Calculated properties

With r2SCAN-D4//ωB97X-D3(BJ), we obtain for the gas-phase dissociation RuCpCl(CO) → RuCpCl + CO (remark: not checked against measurements) a bond dissociation energy at 0 K of 1.85 eV.